DFT results

short-circuited Ru(0001)/Hf0.5Zr0.5O2(111)/Ru(0001) capacitor with a polar Pca2_1 film, 6 cation planes thick, ordered alloy, hcp Ru strained to fit the film, abrupt single-domain model, polarization counted from cubic fluorite, with Ta in place of the metal of the electrode's first plane at its top interface, polarized away from the top interface, at the interface that the polarization points away from by r2SCAN+rVV10 (remark: not checked against measurements; an electrode reconstructed) => areal density of contacts from the film's Hf to the electrode's Ta 17.7 per nm², shortest length of contacts from the film's Hf to the electrode's Ta 3.33 Å, mean length of contacts from the film's Hf to the electrode's Ta 3.52 Å